orthorhombic NaCuZrS$_3$ (Cmcm, No. 63), point defect V$_\text{Cu}$ by HSE06 hybrid DFT → transition level above valence band (0/-1) 0.00 eV, transition level below conduction band (0/-1) 1.40 eV
LaTi0.75Co0.25O3 (Pnma), random alloy by r²SCAN+U → mean nearest neighbour distances (Ti–O) 2.02 Å, mean nearest neighbour distances (Co–O) 2.11 Å
orthorhombic barium orthosilicate (Pnma, No. 62), point defect P$_\text{Si}$, at the allowed chemical potentials that minimize its formation energy by r²SCAN with HSE06 band edges (remark: further charges may be stable) → formation energy with Fermi level at valence band top (charge +1) -4.15 eV, formation energy with Fermi level at valence band top (charge -1) 6.50 eV
C40 CrSi2 (P6222), (10-10) surface, ending in half a plane of Cr over 2 Si, from the bulk band edges by HSE06 hybrid DFT → electron affinity 2.79 eV
4H-silicon carbide (P6$_3$mc, No. 186), manganese hopping between interstitial positions, +2 charge state, unpaired electrons: 5 by HSE06 hybrid DFT → migration barrier (within the (0 0 1) plane) 2.19 eV
rhombohedral CdGa$_4$Sb$_4$Se (R3m, No. 160), point defect V$_\text{Cd}$ by r²SCAN+rVV10 with HSE06 band edges → transition level above valence band (0/-1) 0.03 eV, transition level below conduction band (0/-1) 0.77 eV, transition level above valence band (-1/-2) 0.11 eV, transition level below conduction band (-1/-2) 0.69 eV
ScFe6Sn6 (P6/mmm), neutral Sn vacancy, site 2e at 0 0 0.33, Sn-rich by r2SCAN meta-GGA (remark: ends as Sc on Sn's site beside a vacancy of Sc) → unrelaxed formation energy 2.30 eV, change of net moment 1.2 μB
cubic CoNi$_3$Si$_8$ (110) (Pm$\bar{3}$m, No. 221), top layer CoNiSi$_4$, then Ni$_2$Si$_4$ by r2SCAN meta-GGA → work function 4.90 eV
PNF2 (Cmc21), interstitial H by r²SCAN+rVV10 with HSE06 band edges → transition level above valence band (+1/-1) 4.04 eV, transition level below conduction band (+1/-1) 3.62 eV
hexagonal yttrium oxysulphide (P$\bar{3}$m1, No. 164), point defect V$_\text{O}$ by r²SCAN with HSE06 band edges → zero phonon line (electron capture at charge +2) 2.10 eV, relaxation energy (electron capture at charge +2) 0.82 eV, mean phonon energy (electron capture at charge +2) 34 meV, lower bound on the Huang Rhys factor (electron capture at charge +2) 24.2, classical barrier to nonradiative capture (electron capture at charge +2) 0.50 eV, emission peak if radiative (electron capture at charge +2) 1.28 eV
zinc-blende GaAs (F-43m), F on As's site by r²SCAN with HSE06 band edges → zero phonon line (electron capture at charge +2) 0.78 eV, relaxation energy (electron capture at charge +2) 0.32 eV, mean phonon energy (electron capture at charge +2) 16 meV, lower bound on the Huang Rhys factor (electron capture at charge +2) 19.8, classical barrier to nonradiative capture (electron capture at charge +2) 0.17 eV, emission peak if radiative (electron capture at charge +2) 0.46 eV
orthorhombic Ba$_2$BiAlS$_5$ (130) (Cmc2$_1$, No. 36), top layer S, then 2 S and S by r²SCAN+rVV10 → surface energy 0.69 J/m2
perovskite lanthanum lutetium oxide, neutral point defect V$_\text{Lu}$, Lu-rich by r2SCAN meta-GGA → formation energy 13.64 eV
tetragonal BaTiO3 (P4mm), Cl on O's site, site 1b at 0.5 0.5 0.04 by DD-RSH-CAM (remark: further charges may be stable; By its imaginary polar vibration the perfect crystal would distort at 0 K, and these numbers are for the undistorted form) → transition level above valence band (+1/0) 3.21 eV, transition level below conduction band (+1/0) 1.13 eV
hexagonal Ti$_4$SiN$_3$ (10$\bar{1}$1) (P6$_3$/mmc, No. 194), top layer Ti, then N (out of TiN), Si (out of TiSi), Ti (out of TiSi), Ti, Ti, N, N, TiN, TiSi, N, Ti (out of TiSi) and Ti and, on the other side, top layer Si (out of TiSi), then Ti, Ti, N, TiN, Si (out of TiSi), N, Ti (out of TiSi), Ti, Ti (out of TiN), Ti, N, N, N and TiN by r2SCAN meta-GGA → mean surface energy 1.93 J/m², mean tensile surface stress averaged over directions 3.6 N/m
monoclinic NiSb$_2$F$_8$ (001) (C2/c, No. 15), top layer F, then F, from the bulk band edges by HSE06 hybrid DFT → ionization energy 8.64 eV